Computed values

- the reaction Rh(CH2CHCH2)(CO)2* → Rh(CH2CHCH2)(CO)* + CO* on Rh(211) precovered with 7.5 O per nm², 1.07 nm² cell: rev-vdW-DF2 (remark: the layer rearranges into a higher form than its reference, and a lower one may exist) Rh-C distance in the transition state (breaking bond) 2.50 Å, magnitude of the transition state's imaginary frequency (rigid slab) 129 cm-1, net Bader charge on the adsorbate in the transition state -0.04 e, zero-point correction to the forward barrier -0.04 eV